Calculated properties

Compound; Space group; Theory; Result
FeCu4Zn5; P4/mmm, No. 123; r²SCAN; "mean Bader basin volume V_Bader of Fe 12.7 Å^3; mean Bader basin volume V_Bader of Cu 12.5 Å^3; mean Bader basin volume V_Bader of Zn 12.4 Å^3"
Ca3V2Cu2P4; P-3m1, No. 164; r²SCAN; "mean Bader basin volume V_Bader of Ca 13.2 Å^3; mean Bader basin volume V_Bader of V 12.6 Å^3; mean Bader basin volume V_Bader of Cu 15.9 Å^3; mean Bader basin volume V_Bader of P 26.5 Å^3"